DFT results

When a sheet of ScSbSeTe2 in C2/m (1 layer) is calculated with MS1, the ionization energy is 5.33 eV.